Task: estimate the DLPNO-CCSD(T)/CBS//B3LYP-D4 plus ωB97M-V/SMD solvation result for the aqueous reaction between Si(NH2)3(N(CH3)(SiH3)) and H2O yielding SiH3(NHCH3) plus Si(OH)(NH2)3 (undissociated molecules at 1 mol/L in pure water, no explicit solvent) (remark: checked against only a few measurements).
Answer: ΔG at 25 °C -47.5 kJ mol⁻¹

Q: What does r2SCAN-D4/SMD//B3LYP-D4 give for the aqueous reaction with reactants HF and Ge(SiH3)4 and products GeF(SiH3)3 and SiH4 (undissociated molecules at 1 mol/L in pure water, no explicit solvent) (remark: checked against only a few measurements; the continuum hydrates HF too weakly)?
A: The ΔG at 25 °C is -11.9 kJ mol⁻¹.